Cd2B2O5 [P-1, #2], wavelength: 248, thickness: 2000, diameter: 80, bias: 5, gap: HSE06, bands: semilocal, electron mobility: 100 by a device simulation on DFT inputs (remark: with an input set by hand) → photodiode electron mobility μ_n 100.0 cm2/V·s
InAl2Sb3 [Amm2, #38] by r2SCAN+rVV10 → net magnetization 0.00 μB/atom
GaN [P3m1, #156] by DFT-HSE06 → calculated energy gap 1.84 eV [experiment: GaN (P63mc): band gap = 3.4 eV (bulk)]
Mg2PtHg [Fm-3m, #225], (311) facet by DFT-r2SCAN → surface formation energy 0.85 J m⁻²
Ba3Ti3O6(BO3)2 [P-62m, #189] by DFT-r2SCAN (remark: without LO-TO splitting) → highest Γ-point phonon frequency 1326 cm^-1
Si2Te3 [P6_122, #178] by phonons at Γ and the response to a field (r2SCAN+rVV10) → static dielectric constant used in AMSET 8.4, effective PO phonon energy ħω_PO 22 meV
YBi2AlO6 [R3, #146], (0001) facet by DFT-r2SCAN → surface formation energy 0.88 J m⁻²
AlSbO4 [Cmmm], temperature: 300 by Boltzmann equation in the hybrid HSE06 → HSE06 lattice thermal conductivity κ_lat at room temperature, averaged over x, y and z 43.3 W/(m·K), lattice thermal conductivity along the least conductive direction at room temperature (BTE, HSE06) 26.15 W/(m·K), max-to-min anisotropy ratio of the phonon thermal conductivity at room temperature from HSE06 BTE calculations 2.23, HSE06-BTE average phonon linewidth normalized by frequency at room temperature 0.79 %, wave-like tunneling fraction of κ_L at room temperature from the Boltzmann transport equation with HSE06 0.61 %
CoAlO3 [R3c], temperature: 300, mass of: Co, mass: 27.0 by Boltzmann equation in r2SCAN, with Co's mass set to 27 → directionally averaged κ_L at room temperature from the r2SCAN phonon BTE with one element's mass altered 63.53 W/(m·K), maximum directional κ_L at room temperature from the r2SCAN phonon Boltzmann transport equation with one element's mass modified 72.06 W/(m·K), lattice thermal conductivity along the least conductive direction at room temperature (BTE, r2SCAN, one element's atomic mass modified) 59.27 W/(m·K), lattice thermal conductivity anisotropy κ_max/κ_min at room temperature with one element's mass changed (BTE, r2SCAN) 1.22, κ_lat (avg., isotopically pure, 300 K, r2SCAN-BTE, mass of one element modified) 63.67 W/(m·K), r²SCAN BTE mode-averaged phonon linewidth normalized by frequency at room temperature with mass substitution on one element 0.34 %
CaRhIr [Cmcm, #63], spin-orbit: if heavy by the bands' velocities (r2SCAN, with PBEsol's spin-orbit correction) → plasma frequency ω_p (r²SCAN, with any spin-orbit correction) 3.82 eV
GaP2 [Cmc2_1, #36] by DFT-r2SCAN → density 3.45 g cm⁻³, ΔE vs. competing phases 115 meV atom⁻¹, cohesive energy 3.44 eV/atom
InAsSe3 [Pnma] by r2SCAN+rVV10 → bulk modulus B_0 25 GPa
4H-Ag [P6_3/mmc, #194] by DFT-r2SCAN → net magnetization 0.00 μB/atom
Zn4Sn3O10 [Pmn2_1, #31] by a fit to the RPA's screening (on r2SCAN's bands) → inverse range of the dielectric screening 1.40 Å⁻¹
Sr8Ga2O [C2/m, #12] by r2SCAN+rVV10 → V/N 39.0 Å³ per atom
Na3As [Fm-3m, #225] by r2SCANh → calculated minimum direct energy gap 1.25 eV, density 2.71 g cm⁻³ [experiment: Na3As (P63/mmc): density = 2.37 g/cm³ (X-ray density)]
ordered Mg0.5Cd0.5Sb2 [F222, #22], temperature: 600, bands: hse06, carriers: electrons, doping: 19 by strained cells' stresses (r2SCAN+rVV10) → input longitudinal modulus for the AMSET calculation 56 GPa
Ta3N2 [R-3m, #166] by r2SCAN+rVV10 → net magnetization 0.00 μB/atom
Ir3Ge2 [P-3m1, #164] by DFT-r2SCAN → pressure coefficient dν/dP of the highest optical mode at Γ 1.67 cm⁻¹ per GPa, Grüneisen parameter γ of the highest Γ-point mode 1.42, Raman pressure coefficient ∂ω/∂p (highest-frequency Raman line) 1.67 cm⁻¹ per GPa, minimum Grüneisen parameter of zone-center modes above 50 cm⁻¹ 1.28, bulk modulus from hydrostatic compression 223 GPa, highest Γ-point phonon frequency without LO–TO splitting 263 cm^-1
rhombohedral KNbO3 by DFT-r2SCAN → maximum thickness-mode coupling k_t² for longitudinal bulk acoustic waves 56.2 %, largest e_33 over all crystal orientations 7.37 C m⁻², maximum effective transverse piezoelectric coefficient e31,f 14.82 C m⁻², piezoelectric voltage coefficient g_33 along the direction of its maximum 114.0 mV m/N, maximum piezoelectric energy-harvesting FOM (e31,f)²/(ε_0ε_r) 135.9 GPa, hydrostatic piezoelectric coefficient d_h 21.5 pC/N
TlBaPbBiAsF5 [P3m1, #156] by rev-vdW-DF2 → density 6.76 g cm⁻³, ΔE vs. competing phases 64 meV atom⁻¹
CaV2O6 [C2/c, #15] by r2SCAN+U → net magnetization 0.00 μB/atom
Fe2Al2SiTe2 [C2/m, #12] by DFT-r2SCAN → shear modulus μ 19 GPa, Young's modulus of elasticity 47 GPa
RuIr2ZnGa2Ge2 [Pnna, #52] by Boltzmann equation in the hybrid HSE06 → wave-like tunneling fraction of κ_L at room temperature from the Boltzmann transport equation with HSE06 20.59 %, mean relative phonon linewidth at room temperature (HSE06) 2.5 %, HSE06 lattice thermal conductivity κ_lat at room temperature, averaged over x, y and z 1.95 W/(m·K)